DFT results

When 4-atom magnesium cluster on the (0001) surface of titanium (most favorable lying-down configuration) is calculated with GGA-PBEsol (remark: the program warned about an electronic state; the slab's magnetism may be an artefact), the shortest Mg-Mg distance within the cluster is 3.24 Å, the shortest distance to a surface Ti atom is 2.67 Å, the net Hirshfeld spin moment on the cluster is 0.0 μB and the adhesion energy against the free cluster frozen in this shape (positive if bound) is 7.74 eV.

When an In atom (neighbours O at 2.01, 2.10, 2.11 and 2.13 Å; nearest metal In at 3.19 Å; 2.47 Å from the defect) at an O vacancy (charge +2; the missing O was bonded to 4 In; nearest metals In at 2.3 Å, In at 2.4 Å, In at 2.5 Å, In at 2.8 Å and Zn at 3.4 Å) in amorphous indium-zinc oxide (2:1 In:Zn) is calculated with r2SCAN ΔSCF (remark: not checked against measurements; a learned potential made the glass; without the cell's charged background, about 0.2 eV higher per unit of positive charge), the core-level In 3d binding-energy shift (relative to its element's mean in the defect-free film) is 0.68 eV.